Computed values

Formula, Case, Theory, Remark, Result
amorphous HfO2/amorphous InGaZnO4 heterostructure, model's only O atom bonded to three Zn and one Ga in the amorphous InGaZnO4 in a stack, PBEsol on HSE06 geometries, atoms' shifts narrowly missed their lab check; one small model of the interface, initial-state XPS shift of the O 1s line relative to its mean position within the amorphous InGaZnO4 0.04 eV
the reaction NH* → H* + N* on N-terminated ε-TaN(10-11), -, optB88-vdW//rev-vdW-DF2, the same calculation in rev-vdW-DF2 missed its lab check, "intrinsic activation energy of the surface step, from the adsorbed reactant 1.62 eV"